First-principles data

gaseous In(allyl)3⁻, doublet, anion of: tris(allyl)indium by ωB97X-D3(BJ) => shortest In-C distance (center to ligand) 2.255 Å, longest In-C distance (center to ligand) 3.914 Å, allyl-In-allyl angle 86 degrees
an extra Tl atom in hydrogenated amorphous silicon nitride (SiN:H) with 20% H, charge 0, mean over cells' lowest sites by r2SCAN+rVV10 on r2SCAN geometries (remark: not checked against measurements; the glass is a bond-switching model; the guest binds to a flaw of the glass in some cells) => solution energy (against bulk Tl) 1.50 eV, solution energy (against a free Tl atom) -0.86 eV
wurtzite AlN with 8.33% Ca and 8.33% Ti on the cation sublattice, (0001) film at -1% biaxial strain, one quasi-random Al40Ca4Ti4N48 cell by LDA (remark: the same calculation in r2SCAN+rVV10 missed its lab check) => optical permittivity perpendicular to c 5.06, optical permittivity along c 5.39
clean nickel (111) surface, ordered monolayer of the thiol C2H6S (R-SH → RS* + ½ H2, R = ethyl), 5.5 molecules per nm², 2 per cell by optB88-vdW on rev-vdW-DF2 geometries (remark: not checked against measurements) => reaction energy per molecule (from the uncoated surface and the gas, negative if favourable) -1.76 eV
amorphous InGaZnO4 (cooled at 270 K/ps), Zn atom (bonded to 3 O; to 4 O without the defect; 2.72 Å from the defect) at interstitial H (charge -1; as a hydroxyl; nearest metals Ga at 2.4 Å, In at 2.5 Å, Zn at 2.6 Å, In at 2.7 Å and Zn at 2.7 Å) by r2SCAN (remark: such values missed their lab check; a learned potential made the glass; it may ionize in a larger cell; metals trap two of the electrons, and in HSE06 such forms are almost never as stable as charge +1; includes a lasting rearrangement of the glass) => quadrupole coupling C_Q of ⁶⁷Zn -18.5 MHz, field-gradient asymmetry η 0.53
reaction Ti(N(CH3)2)2(Cp)* → Ti(N(CH3)2)(Cp)* + N(CH3)2* on Si-terminated TiSi(210) (axes b < c < a) by harmonic transition-state theory on r2SCAN+rVV10//rev-vdW-DF2 (remark: the same calculation in rev-vdW-DF2 missed its lab check on barriers) => log10 of the forward rate constant in s⁻¹ (200 °C) 9.6, log10 of the forward rate constant in s⁻¹ (300 °C) 10.3, log10 of the forward rate constant in s⁻¹ (400 °C) 10.9, log10 of the backward rate constant in s⁻¹ (300 °C, per site at unit coverages) 8.3
gaseous NbO⁻, triplet, anion of: niobium monoxide by ωB97X-D3(BJ) => Nb-O distance 1.702 Å
B-doped rocksalt Ga$_{0.75}$Sc$_{0.25}$N with 4.17% of the cation sites substituted, stress-free, one quasi-random Ga34Sc12B2N48 cell by r2SCAN+rVV10 (remark: this method missed its lab check) => energy relative to the wurtzite phase 449.5 meV per formula unit
all-amorphous HfO$_2$-on-In$_3$GaZn$_2$O$_8$ stack, Hf atom (bonded to 7 O at 2.05 to 2.37 Å; 5.8 Å into the amorphous HfO2 from the interface) in a stack by r2SCAN ΔSCF on HSE06 geometries (remark: atoms' shifts narrowly missed their lab check; one small model of the interface; the frozen core made Hf's shifts 21% too large in test molecules) => core-level Hf 4f binding-energy shift (relative to the mean line inside the amorphous HfO2) 0.17 eV
amorphous HfO2 on amorphous InGaZn4O7, Hf atom (bonded to 5 O at 2.00 to 2.29 Å and 1 F at 2.12 Å; bonded to the added F; 0.4 Å into the amorphous HfO2 from the interface) at an O vacancy with added F (charge +1; 0.3 Å into the amorphous InGaZn4O7 from the interface) in a stack by HSE06 ΔSCF (remark: atoms' shifts narrowly missed their lab check; one small model of the interface; the frozen core made Hf's shifts 21% too large in test molecules) => core-level Hf 4f binding-energy shift (relative to the same atom without the defect) 0.50 eV
pristine Mo(110) surface, etch step CF4(g) → CF3 (on 3 Mo) + F (on 3 Mo) (CF4 breaking its C-F bond), 1.12 nm² cell by transition-state theory on RPBE//r2SCAN+rVV10 (remark: not checked against measurements) => log10 of the rate of crossing the barrier in s⁻¹ (from the gas at 1 Torr, per free site, 25 °C) -20.9, log10 of the rate of crossing the barrier in s⁻¹ (from the gas at 1 Torr, per free site, 250 °C) -10.4, log10 of the rate of crossing the barrier in s⁻¹ (from the gas at 1 Torr, per free site, 600 °C) -4.5
[1$\bar{1}$0] symmetric tilt grain boundary with (3 3 10) boundary plane in C11b WSi$_2$ by RPBE (remark: not checked against measurements) => work of separation 2.95 J/m²
an isolated pair of neutral Nb and Cd atoms, lowest electronic state found, relative to the separate atoms by scalar-relativistic MP2 (remark: not checked against measurements; less sure, as one determinant describes the pair poorly) => interaction energy (2.4 Å apart) 0.228 eV
Ni-doped Pbcn HfO$_2$ (6.25 cat.% Ni) with compensating O vacancies on 3.12% of O sites, stress-free, one quasi-random Hf30Ni2O62 cell by r2SCAN+rVV10 (remark: not checked against measurements) => energy relative to the polar Pca21 phase 88.0 meV per formula unit
one Pd atom on free-standing monolayer 1H-TaS2 with two S vacancies, one in each face and as close as they can be, at the transition state for passing through by rev-vdW-DF2 => distance from the sheet's mid-plane 0.00 Å, Bader charge of Pd -0.78 e, Hirshfeld moment of Pd 0.00 μB, net spin moment 0 μB, shortest Pd-Ta distance 2.44 Å, deformation energy of the sheet 0.94 eV
Si–H oxidation in Si(SiH$_3$)$_2$F–H (Si cluster model) by H$_2$O$_2$(aq), 3 further explicit waters, etchant at 1 mol/L, multistep oxidation by B3LYP-D4/C-PCM (remark: this method missed its lab check) => Gibbs energy rise at 25 °C (between the two points that set ωB97M-V's barrier) 95.2 kJ/mol
an isolated pair of neutral Hg and Pb atoms, lowest electronic state found, spin-unrestricted by scalar-relativistic LDA (remark: unlike r2SCAN's) => net number of unpaired spins (0.6 Å apart) 4
surface reaction SiH$_4$(ad) → SiH$_3$(ad) + H(ad) on the Si termination of C54-TiSi$_2$(111) in the presence of 8.8 preadsorbed Br atoms per nm², 1.36 nm² cell by harmonic transition-state theory on r2SCAN+rVV10//rev-vdW-DF2 (remark: the same calculation in rev-vdW-DF2 missed its lab check on clean surfaces' barriers; the surface itself rearranges; an adsorbed state may be short-lived; the layer has a lower arrangement that the search missed; the barrier may be too high, as the path starts above the reactants' lowest state; counts from the reactant's rearranged layer; the top may be too high, as its layer is in a higher form than the reactant's; the search may have missed a lower arrangement of the layer; may include a further rebuilding of the surface; the layer is metastable) => log10 of the backward rate constant in s⁻¹ (300 °C, per site at unit coverages) 7.1
Si$_2$ON$_2$ in Cmc2$_1$, #36, scandium incorporated on the silicon sublattice by r2SCAN with HSE06 band edges (remark: less sure for a partly filled d or f shell; an unsure finite-size correction; the host's gap may be too narrow; this method missed its lab check) => transition level above valence band (-1/-3) 6.24 eV, transition level below conduction band (-1/-3) 0.38 eV
(100) face of rhodium with one indium atom incorporated substitutionally in its first atomic layer by RPBE on rescaled rev-vdW-DF2 geometries (remark: the same calculation in rev-vdW-DF2 missed its lab check on pure metals) => substitution energy (In taken from gaseous InH3 minus 3/2 H2, Rh returned to solid Rh) -3.26 eV, segregation energy (from the like site 3.7 Å deep, negative if this site is favored) -1.40 eV
bare TiN(100), H2 adsorbed, 1.16 nm² cell by r2SCAN+rVV10 => shortest distance from the molecule's H to the surface's Ti 2.24 Å, net Bader charge of the adsorbed molecule -0.02 e
ZnSe in F-43m, coherent twin boundary on (111), a rotation twin, with 10×10²⁰ free electrons per cm³ by PBEsol on r2SCAN geometries (remark: not checked against measurements) => fault energy 14.1 mJ/m²
Cu (fcc) sigma-3 (111)[1$\bar{1}$0] symmetric tilt grain boundary containing H, one solute atom per 0.66 nm² by RPBE (remark: only its sign in r2SCAN was checked against measurements) => Rice-Wang change in the work of separation per solute atom (negative if embrittling) (solute at its most stable site on either fracture surface) -0.65 eV
a shorted capacitor of polar (Pca21) Hf0.5Zr0.5O2 (001) between NiO2-ended LaNiO3(001) electrodes, 8 cation planes thick, ordered alloy, cubic perovskite LaNiO3 strained to fit the film, abrupt single-domain model, polarization counted from cubic fluorite, at the interface that the polarization points toward by r2SCAN+rVV10 (remark: not checked against measurements; the electrode is strained by up to 6.2%; an electrode reconstructed) => areal density of contacts from the film's Zr to the electrode's La 3.8 per nm², shortest length of contacts from the film's Zr to the electrode's La 4.11 Å, mean length of contacts from the film's Zr to the electrode's La 4.11 Å
bare W(110), (cyclopentadienyl)tris(dimethylamido)hafnium adsorbed on a full inhibitor layer of butanethiol (bound by BuSH → C4H9* + S* + ½ H2; 2.7 per nm²), 1.48 nm² cell by transition-state theory on optB88-vdW//r2SCAN+rVV10 (remark: not checked against measurements; with estimated vibrations) => Arrhenius activation energy of molecular desorption (250 °C) 1.02 eV, log10 of the rate constant of molecular desorption in s⁻¹ (150 °C) 6.9, log10 of the rate constant of molecular desorption in s⁻¹ (250 °C) 9.3, log10 of the rate constant of molecular desorption in s⁻¹ (350 °C) 10.8
Pd2Si in P-62m, (11-20) top surface, current in that plane and perpendicular to [0001], single crystal with fully diffuse surfaces by r2SCAN + a Boltzmann size-effect model (remark: not checked against measurements; its bulk resistivity comes from a calculation that missed its lab check; the phonons aren't converged) => thin-film resistivity at 295 K (5 nm thick) 47.0 μΩ cm, thin-film resistivity at 295 K (10 nm thick) 35.7 μΩ cm, thin-film resistivity at 295 K (20 nm thick) 29.9 μΩ cm
Cu diffusion along the Σ9 (221)[1-10] symmetric tilt grain boundary in fcc Au by r2SCAN (remark: this method missed its lab check) => segregation energy from its most stable site in bulk Au (negative if bound) -0.01 eV
H$_2$Se adsorbed on α-quartz SiO$_2$(0001) with 9.7 × 10¹⁴ geminal silanols per cm², coverage 0.70 per nm², intact by r2SCAN+rVV10 => net Bader charge on the adsorbate 0.03 e, vacuum level shift on adsorption -0.06 eV
O-site N dopant in amorphous InGaZnO (In/Ga/Zn = 1/4/1), at an O site originally bonded to Ga at 1.83 Å, Ga at 1.87 Å, Ga at 1.97 Å, Fermi level at the conduction band minimum, against ½N2 and ½O2 by DD-PBE0 (remark: a learned potential made the glass; not checked against measurements, and a related check on crystals missed; a single hole may be bound too weakly; one site in one model) => formation energy (charge 0) 4.93 eV
amorphous oxide with a metal composition of In:Ga:Zn = 1:1:4, Zn atom (bonded to 4 O; 2.45 Å from the defect) at interstitial H (charge -1; as H on metal; nearest metals Zn at 1.7 Å, In at 2.0 Å, Zn at 2.4 Å, Zn at 3.1 Å and Ga at 3.3 Å) by r2SCAN (remark: not checked against measurements; a learned potential made the glass; usually not the lowest form at this charge; without the cell's charged background, about 0.2 eV higher per unit of positive charge; with the core hole its sign may differ) => initial-state Zn 1s binding-energy shift (relative to its element's mean in the defect-free film) 0.72 eV, initial-state Zn 1s binding-energy shift (relative to the same atom without the defect) 0.22 eV
(001)-oriented rock-salt MgO/CaO superlattice, 2 and 2 cation planes in turn, stress-free, space group P4/nmm by r2SCAN+rVV10 (remark: not checked against measurements) => effective coordination number of Ca 5.8, largest displacement of Ca from its ideal site 0.10 Å, largest displacement of O from its ideal site 0.16 Å
H$_2$S on Si(100)-(2×1) with each dimer atom capped by a single Br, coverage 0.85 per nm², intact by RPA+rSE@PBEsol//r2SCAN+rVV10 (remark: not checked against measurements) => adsorption energy (negative if bound) -0.19 eV